Task: estimate the DFT (PBEsol) result for LiAgTa2S6 in R3 (remark: doubtful: the cell is unstable against strain in DFT).
Answer: c11 77.84 GPa, c12 59.28 GPa, c13 43.78 GPa, c33 104.6 GPa and c44 -1.01 GPa

Task: estimate the DFT-LDA result for InSnSb in F-43m (remark: doubtful: the cell is unstable against strain in DFT).
Answer: c11 39.90 GPa, c12 43.84 GPa and c44 -13.56 GPa

Task: estimate the MACE-MPA-0 (machine-learned potential) result for rhombohedral GeSb3 in R-3m, no. 166.
Answer: c11 68.26 GPa, c12 33.48 GPa, c13 24.36 GPa, c33 37.54 GPa, c44 -6.37 GPa and max. Γ phonon freq. (computed cell) 161.0 1/cm

Task: estimate the HSEsol result for cubic Sr2LaFeO6 in Fm-3m, no. 225 (remark: not the ground state).
Answer: c11 297.9 GPa, c12 74.73 GPa, c44 -23.15 GPa and largest single-site spin moment (m_max) 2.754 μB

Q: What does SevenNet-0 (machine-learned potential) give for rhombohedral NaRhF6 in R-3, no. 148?
A: The c11 is -0.88 GPa, the c12 is 38.24 GPa, the c13 is 15.21 GPa, the c33 is 30.39 GPa and the c44 is 3.83 GPa.

Q: What does PET-OMAD-S (machine-learned potential) give for rhombohedral Ru2CO in R3m, no. 160 (remark: doubtful: the cell is unstable against strain in DFT)?
A: The c11 is 341.4 GPa, the c12 is 255.7 GPa, the c13 is 184.1 GPa, the c33 is 266.7 GPa and the c44 is -46.98 GPa.

Task: estimate the DFT (PBEsol) result for trigonal CoAg3C6As6 in P-31m, no. 162 (remark: doubtful: two programs disagree under PBEsol).
Answer: c11 -102.5 GPa and c12 136.5 GPa

Task: estimate the HSE06 hybrid DFT result for VTaC in R3m (remark: doubtful: the cell is unstable against strain in DFT).
Answer: c11 344.3 GPa, c12 191.1 GPa, c13 181.7 GPa, c33 352.6 GPa and c44 -202.6 GPa

Q: What does PET-OMat-S (machine-learned potential) give for rhombohedral NiAlO3 in R-3, no. 148?
A: The c11 is 288.1 GPa, the c12 is 155.8 GPa, the c13 is 105.4 GPa, the c33 is 278.1 GPa and the c44 is 25.16 GPa.

Q: What does SevenNet-0 (machine-learned potential) give for tetragonal ZrAuZn in I4mm, no. 107 (remark: doubtful: it relaxed to a cell whose proportions differ from the given one's by over 8%)?
A: The c11 is 121.9 GPa, the c12 is 128.2 GPa, the c13 is 117.6 GPa, the c33 is 147.7 GPa and the c44 is 22.12 GPa.

Q: What does MACE-MPA-0 (machine-learned potential) give for trigonal Pd3PtAg2S6 in P-3m1, no. 164?
A: The c11 is 94.25 GPa, the c12 is 44.14 GPa, the c13 is 33.76 GPa, the c33 is 55.22 GPa, the c44 is -5.07 GPa and the max. Γ phonon freq. (computed cell) is 328.8 1/cm.

Task: estimate the GFN1-xTB (tight binding) result for cubic Pt7Au in Fm-3m, no. 225.
Answer: c11 184.6 GPa, c12 190.3 GPa and c44 -13.64 GPa

Task: estimate the DFT (PBEsol) result for Ba3OTe2 in P-3m1 (remark: doubtful: the cell is unstable against strain in DFT).
Answer: c11 37.97 GPa, c12 48.87 GPa, c13 28.35 GPa, c33 61.87 GPa and c44 27.39 GPa

Q: What does PET-OMat-S (machine-learned potential) give for tetragonal NbCdGa2 in P4/mmm, no. 123?
A: The c11 is 107.3 GPa, the c12 is 107.6 GPa, the c13 is 84.44 GPa, the c33 is 141.5 GPa and the c44 is 41.87 GPa.

Q: What does GFN1-xTB (tight binding) give for tetragonal ZrSi3C4 in P-4m2, no. 115 (remark: doubtful: the cell is unstable against strain in DFT)?
A: The c11 is 346.9 GPa, the c12 is 62.06 GPa, the c13 is 124.2 GPa, the c33 is 236.2 GPa and the c44 is -4.91 GPa.

Task: estimate the HSE06+D3(BJ) result for BaSe2O6 in R3.
Answer: c11 20.36 GPa, c12 12.43 GPa, c13 -3.61 GPa, c33 12.56 GPa, c44 0.31 GPa and max. Γ phonon freq. (computed cell) 942.0 1/cm

Q: What does PET-MAD-S 1.6+D3(BJ) (machine-learned potential) give for tetragonal Fr3LaF6 in I4/m, no. 87?
A: The c11 is 35.14 GPa, the c12 is 23.26 GPa, the c13 is 14.29 GPa, the c33 is 64.56 GPa and the c44 is -67.13 GPa.

Task: estimate the DFT (PBEsol) result for tetragonal Si6MoWCo4 in I4/mmm, no. 139 (remark: doubtful: the cell is unstable against strain in DFT).
Answer: c11 305.5 GPa, c12 194.4 GPa, c13 192.5 GPa, c33 359.4 GPa and c44 73.22 GPa

Q: What does DFT (PBEsol) give for tetragonal Ti3Pt2Au in P4/mmm, no. 123 (remark: doubtful: the cell is unstable against strain in DFT)?
A: The c11 is 177.8 GPa, the c12 is 246.6 GPa, the c13 is 123.6 GPa, the c33 is 358.1 GPa and the c44 is 63.16 GPa.

Q: What does PET-OMAD-S (machine-learned potential) give for PbSiAs2 in I-42d (remark: doubtful: the cell is unstable against strain in DFT)?
A: The c11 is 94.57 GPa, the c12 is 59.16 GPa, the c13 is 37.57 GPa, the c33 is 33.93 GPa and the c44 is 9.60 GPa.

Task: estimate the PET-OMat-S (machine-learned potential) result for hexagonal RbKHgP in P6_3mc, no. 186.
Answer: c11 23.73 GPa, c12 25.98 GPa, c13 9.81 GPa, c33 22.46 GPa and c44 9.74 GPa

Task: estimate the DFT (PBEsol) result for tetragonal NaPVO4 in I-4, no. 82 (remark: doubtful: the cell is unstable against strain in DFT).
Answer: c11 -363.2 GPa, c12 512.6 GPa, c13 37.45 GPa, c33 49.08 GPa and c44 10.83 GPa

Task: estimate the SevenNet-0 (machine-learned potential) result for Ca2AlTaO6 in R-3.
Answer: c11 297.7 GPa, c12 149.6 GPa, c13 95.22 GPa, c33 275.3 GPa and c44 -38.02 GPa

Task: estimate the PET-MAD-S 1.6 (machine-learned potential) result for Ag5H4F in R-3m.
Answer: c11 102.4 GPa, c12 83.46 GPa, c13 76.02 GPa, c33 143.4 GPa and c44 9.66 GPa